{"formula": "monoclinic HfTi2N3", "sg": "C2/c", "case": "(010) slab, t_film = 13.8 Å", "xc": "PBEsol", "average distance from each atom to its closest neighbor [Å]": 2.086, "slab thickness between the outermost nuclei [Å]": 12.09, "separation of the closest pair of atoms [Å]": 2.012}
{"formula": "face-centered cubic ruthenium", "case": "(111) slab, t_film = 13.0 Å", "xc": "PBEsol", "average distance from each atom to its closest neighbor [Å]": 2.611, "slab thickness between the outermost nuclei [Å]": 10.71, "separation of the closest pair of atoms [Å]": 2.585}
{"formula": "rock-salt strontium sulfide", "case": "(110) slab, t_film = 4.2 Å", "xc": "r²SCAN", "average distance from each atom to its closest neighbor [Å]": 2.812, "slab thickness between the outermost nuclei [Å]": 2.011, "separation of the closest pair of atoms [Å]": 2.812}
{"formula": "4H-niobium diselenide", "sg": "P-6m2", "case": "2D form, 1 monolayer", "xc": "PBE+D3(BJ)", "average distance from each atom to its closest neighbor [Å]": 2.602, "thickness t measured between outermost atomic centres [Å]": 3.370, "lattice parameter a [Å]": 3.433}
{"formula": "delafossite copper indium oxide", "case": "(10-10) slab, t_film = 5.7 Å", "xc": "PBEsol", "average distance from each atom to its closest neighbor [Å]": 1.858, "separation of the closest pair of atoms [Å]": 1.722}
{"formula": "trigonal Ga5AlN6", "sg": "P31m", "case": "(10-10) slab, t_film = 9.6 Å", "xc": "PBE", "average distance from each atom to its closest neighbor [Å]": 1.901, "slab thickness between the outermost nuclei [Å]": 8.083, "separation of the closest pair of atoms [Å]": 1.849}
{"formula": "orthorhombic Pt2GeSi", "sg": "Pmn21", "case": "(100) slab, t_film = 3.6 Å", "xc": "PBEsol", "average distance from each atom to its closest neighbor [Å]": 2.437, "slab thickness between the outermost nuclei [Å]": 2.974, "separation of the closest pair of atoms [Å]": 2.401}
{"formula": "monoclinic BaSnO2", "sg": "P21/c", "case": "(010) slab, t_film = 5.5 Å", "xc": "PBEsol", "average distance from each atom to its closest neighbor [Å]": 2.183, "slab thickness between the outermost nuclei [Å]": 2.802, "separation of the closest pair of atoms [Å]": 2.060}
{"formula": "monoclinic RhCuAl2", "sg": "C2/m", "case": "(010) slab, t_film = 5.7 Å", "xc": "PBEsol", "average distance from each atom to its closest neighbor [Å]": 2.485, "slab thickness between the outermost nuclei [Å]": 4.292, "separation of the closest pair of atoms [Å]": 2.422}
{"formula": "tetragonal YCuAsP", "sg": "P4/nmm", "case": "(100) slab, t_film = 5.7 Å", "xc": "PBEsol", "average distance from each atom to its closest neighbor [Å]": 2.523, "slab thickness between the outermost nuclei [Å]": 4.029, "separation of the closest pair of atoms [Å]": 2.238}
{"formula": "trigonal PdTeSe", "sg": "P3m1", "case": "(11-20) slab, t_film = 9.8 Å", "xc": "r²SCAN", "average distance from each atom to its closest neighbor [Å]": 2.514, "slab thickness between the outermost nuclei [Å]": 7.575, "separation of the closest pair of atoms [Å]": 2.456}
{"formula": "α-germanium telluride", "case": "(11-20) slab, t_film = 12.7 Å", "xc": "PBE", "average distance from each atom to its closest neighbor [Å]": 2.807, "slab thickness between the outermost nuclei [Å]": 10.80, "separation of the closest pair of atoms [Å]": 2.786}